Fd-3m ZrW2(100) on P21/m HfTe3(001)
functional: r2SCAN+rVV10
work of separation: 2.51 J m-2
shortest film–substrate distance: 2.70 Å
ΔΦ (film relative to the substrate): -1.42 eV